Q: What does r2SCAN+rVV10 give for Pd substituting for Ni (6-fold site) in LaNiIn (P31m) (1 in 9)?
A: The density of states within about 0.4 eV of the Fermi level is 0.680 states/eV per atom.

Task: estimate the GGA-PBEsol result for a neutral missing O atom (site 9 of 9) in triclinic Zr4YO9 (P1) (28 atoms per supercell).
Answer: density of states within about 0.4 eV of the Fermi level 0.235 states/eV per atom

Q: What does SOGGA give for a Ge substitutional on Al (next to 6 Al, 4 Co, 3 Ir and 1 Ni) in rhombohedral Al4NiCo2Ir (R-3m) (1 of 16 replaced)?
A: The density of states within about 0.4 eV of the Fermi level is 0.477 states/eV per atom, the spin polarisation near the Fermi level is -7.73 %, the net spin moment of the cell is 5.041 μB and the largest spin moment on one atom is 0.494 μB.

Q: What does r²SCAN give for MnB (Cmcm)?
A: The density of states within about 0.4 eV of the Fermi level is 0.351 states/eV per atom, the spin polarisation near the Fermi level is 7.90 % and the largest spin moment on one atom is 2.233 μB.

Q: What does LDA give for a neutral missing Se atom (site 5 of 6) in trigonal ordered PtS0.6Se1.2Te0.2 (P3m1) (45 atoms per supercell)?
A: The density of states within about 0.4 eV of the Fermi level is 0.304 states/eV per atom.

Q: What does r²SCAN give for a neutral Co-on-Ga antisite (site 2 of 3) in Y4CoGa3 (Pmm2) (32-atom cell)?
A: The density of states within about 0.4 eV of the Fermi level is 0.929 states/eV per atom.

Q: What does SCAN+rVV10 give for a Fe substitutional on Co (site 4 of 4) in rhombohedral CuCo7 (R-3m) (doped with 14.3% iron)?
A: The density of states within about 0.4 eV of the Fermi level is 0.684 states/eV per atom, the spin polarisation near the Fermi level is -60.92 %, the net spin moment of the cell is 13.49 μB and the largest spin moment on one atom is 2.773 μB.

Task: estimate the MS-B86bl result for monoclinic ordered MoReS2.5Te1.5 (Pm).
Answer: density of states within about 0.4 eV of the Fermi level 0.412 states/eV per atom

Task: estimate the r²SCAN result for Hf2Rh (Fd-3m).
Answer: density of states within about 0.4 eV of the Fermi level 0.813 states/eV per atom

Q: What does GGA-PBEsol give for a P substitutional on S (next to 3 Sn) in rhombohedral Sn3WS4Se4 (R3m) (1 of 8 replaced) (remark: doubtful: the average over energy may be far from the value at the Fermi level itself, and can even change the other way)?
A: The density of states within about 0.4 eV of the Fermi level is 0.429 states/eV per atom.

Task: estimate the rev-vdW-DF2 result for orthorhombic GaMn4Ge (Cmcm).
Answer: density of states within about 0.4 eV of the Fermi level 1.113 states/eV per atom, spin polarisation near the Fermi level -23.96 % and largest spin moment on one atom 3.177 μB

Task: estimate the r2SCAN+D3(BJ) result for HfSn2S2Te2Se2 (Cm).
Answer: density of states within about 0.4 eV of the Fermi level 0.226 states/eV per atom

Q: What does GGA-PBEsol give for Sc15Mo3N16F2 (P1) (far pair)?
A: The density of states within about 0.4 eV of the Fermi level is 0.307 states/eV per atom and the interaction energy of the pair (negative for attraction) is 0.143 eV.

Q: What does HSE give for a neutral Au-on-In antisite (next to 1 Ag and 8 Au) in monoclinic In3AgAu6 (P21/m) (40 atoms per supercell)?
A: The density of states within about 0.4 eV of the Fermi level is 0.268 states/eV per atom.

Q: What does HSE give for a neutral missing N atom (site 3 of 3) in tetragonal Zr2Hf3C2N3 (I4mm) (50 atoms per supercell)?
A: The density of states within about 0.4 eV of the Fermi level is 0.219 states/eV per atom.

Q: What does MS-B86bl give for orthorhombic WTaSe4 (Pmma)?
A: The density of states within about 0.4 eV of the Fermi level is 0.459 states/eV per atom.